According to DFT-r2SCAN, a substrate-free layer, 0.44 nm thick, parallel to the (0001) plane of NbSi$_{2}$ [P6$_{2}$22, No. 180] (number of atomic layers: 2, T: 300 K, transport axis: [10$\bar{1}$0]) (remark: not checked against measurements) has a ratio to the bulk's conductivity (at the same constant relaxation time) of 2.69.

According to PBEsol on rescaled r2SCAN geometries, a substrate-free layer, 0.71 nm thick, parallel to the (111) plane of Al$_{3}$Sc [Pm$\bar{3}$m, No. 221] (thickness: 3 atomic layers, top-side adsorbate: ordered Cl at 3.5 atoms/nm², temperature: 300 K, transport direction: [10$\bar{1}$]) (remark: not checked against measurements) has a ratio to the bulk's conductivity (at the same constant relaxation time) of 0.210.